First-principles data

We ran r2SCAN meta-GGA on Ni6SiS2 (space group #107) and found that its ΔEf is -0.40 eV per atom. When Ni16ZrSi15O48 (space group #1) is calculated with r2SCAN+U, the shear elastic modulus is 61 GPa and the Young's modulus (Y) is 156 GPa. We ran r2SCAN+rVV10 on VMo3Sb4O4F36 (space group #1) and found that its shear elastic modulus is 11 GPa and its Young's modulus (Y) is 27 GPa. When hafnium indium carbide MAX phase (0001) (space group #194) is calculated with DFT (PBEsol), the surface energy is 1.83 J/m^2. We ran r2SCAN+rVV10 on the (010) surface of BiGaO3 (space group Pcca) (remark: about 1.8 eV more on a face of like energy) and found that its EA (semi-local DFT) is 2.55 eV and its ionization potential (semilocal DFT) is 4.90 eV. When the (100) surface of Li2SiO3 (space group Cmc21) is calculated with r2SCAN+rVV10, the surface energy is 0.82 J/m^2. We ran r2SCAN meta-GGA on Hf2RuOs (space group #225) and found that its bulk modulus B0 is 222 GPa. We ran HSE06 hybrid DFT on NiV2O6 (space group P-1) and found that its computed minimum direct band gap is 3.60 eV, its crystallographic density Dx is 4.32 g/cm3 and its signed distance to the hull of all other phases (positive above) is 33 meV/atom. When SmNi2Zn9 (210) (space group #141) is calculated with the study of adsorption in HSE06+D4 (starting from r2SCAN's structures), the OH adsorption energy (HSE06+D4) is -1.54 eV, the Cl* adsorption energy ΔE_ads (hybrid DFT, HSE06+D4) is -2.39 eV and the HSE06-D4 adsorption energy of Cl relative to that of OH is -0.85 eV. We ran r2SCAN+rVV10 on La4AuTe3 (space group #65) (remark: the magnetic order is undecided) and found that its magnetic moment is 0.08 μ_B/atom. When Zr3InS (space group #63) is calculated with r2SCAN+rVV10, the shear elastic modulus is 52 GPa and the Young's modulus (Y) is 137 GPa. We ran r2SCAN meta-GGA on Ga2GeO5 (space group Cmcm) (temperature: 300, carriers: electrons, doping: 19) and found that its AMSET-calculated n-type mobility at 300 K along the axis with the second-highest mobility is 138 cm2/V·s, its relative contribution of polar optical phonons to electron scattering in the pure crystal at 300 K is 96 %, its inverse electron lifetime due to polar phonons in the impurity-free crystal at 300 K is 42.3 per ps, its AMSET carrier mobility at an n-type doping level of 10¹⁹ cm⁻³ and T = 300 K is 129 cm2/V·s, its electron conductivity σn at 300 K (10¹⁹ electrons/cm³, AMSET) is 207 S/cm and its n-type PF_max at 300 K (AMSET, best axis) is 3.0 μW/(cm K²).